Calculated properties

## Ni2HoGeSi (P4/nmm)
DFT (PBE) results
volume per atom: 15.3 Å³ per atom

## Ti3HfO8 (Cmmm), (010) in-plane biaxial strain of -1.5%
DFT (PBEsol) results
calculated lowest direct bandgap: 2.114 eV